| Compound | Space group | System | Functional | Result |
|---|---|---|---|---|
| Sr2PdO3 | Immm, orthorhombic | +3.6% biaxial strain in the (001) plane | r2SCAN meta-GGA | strain energy Es 25.44 meV atom⁻¹; average in-plane normal stress (+ tensile, − compressive) 7.046 GPa |
| ordered TiTe1.5S0.5 | - | nanosheet, +1.5% biaxial strain in its plane | PET-OMat-S (machine-learned potential) | strain energy Es 3.784 meV atom⁻¹; avg. in-plane σ2D (tension > 0) 1.042 N/m |